Simulation summary

When LaPbP (P-6m2) is calculated with AM05, the formation energy is -0.53 eV/atom.

We ran PBE+D3(BJ) on PbSiCl6 (C2, no. 5) (+2.4% uniaxial strain along [100]) and found that its electron effective mass is 1.80 m_e.

When ZrTiNb2N4 (R3m, no. 160) (-2% biaxial strain in the (0001) plane) is calculated with PET-OMat-S (machine-learned potential), the volume is 10.8 Å³/atom.

We ran DFT (PBEsol) on PZT 50/50 (Pb2ZrTiO6) (P4mm, no. 99) (-0.75% uniaxial strain along [100]) and found that its volume is 13.4 Å³/atom.

We ran AM05+U on Li3Fe3PdO8 (R-3m, no. 166) and found that its magnetic moment is 1.00 μB/atom.

When ordered PbS0.5Se0.5 (P4/mmm, no. 123) is calculated with DFT (PBE), the volume is 28.6 Å³/atom.

When Mn3FePd3Ni (Imm2, no. 44) (+1.5% uniaxial strain along [100]) is calculated with DFT (PBE) (remark: not the ground state), the calculated band gap is 0.00 eV.

We ran PBE+U on VNbO4 (P-42_1m, no. 113) (no spin) (remark: doubtful: it includes the strain energy of another functional's geometry) and found that its energy relative to the ferromagnetic start is 1478 meV per V atom.

We ran DFT (r2SCAN) on CoNiCu2 (Pmm2, no. 25) and found that its magnetic moment is 0.59 μB/atom.

When HfSnO4 (P-4m2, no. 115) is calculated with DFT (PBE), the formation energy is -2.45 eV/atom.

When Pb2HfTiO6 (P4mm, no. 99) (+0.75% biaxial strain in the (100) plane) is calculated with DFT (PBE), the lowest optical phonon at the zone centre (negative if imaginary) is 40.41 cm⁻¹, the mean electronic relative permittivity is 6.206 and the long-wavelength refractive index (mean over directions) is 2.491.

When Li2CdSiO4 (C2221) (+1.5% uniaxial strain along [001]) is calculated with DFT (PBE), the energy relative to the unstrained cell is 0.618 meV/atom and the uniaxial stress, positive in tension is 1.210 GPa.

We ran DFT (PBEsol) on GaB2N2P (P3m1, no. 156) and found that its hole mass (harmonic mean over directions) is 0.371 m_e, its shear modulus (Hill average) is 123.8 GPa, its Young's modulus (Hill average) is 310.1 GPa, its elastic constant C11 is 348.4 GPa and its elastic constant C12 is 163.9 GPa.

When ZrTaSi4 (Amm2, no. 38) is calculated with SevenNet-l3i5 (machine-learned potential), the shear modulus (Hill average) is 70.88 GPa and the Young's modulus (Hill average) is 184.6 GPa.

When Y5Si3Ge (P63/mcm) is calculated with DFT (PBE), the density is 4.736 g/cm³, the mean distance to the nearest neighbour is 2.952 Å, the lattice constant a is 8.760 Å, the lattice constant c is 6.346 Å and the mean distance from the Ge site to its 6 nearest neighbours is 2.810 Å.

When LaSi2TaO8 (I-4m2, no. 119) is calculated with SevenNet-0 (machine-learned potential), the shear modulus (Hill average) is 60.39 GPa, the Young's modulus (Hill average) is 163.1 GPa, the elastic constant C11 is 319.9 GPa, the elastic constant C12 is 67.94 GPa, the elastic constant C13 is 124.9 GPa and the elastic constant C33 is 388.5 GPa.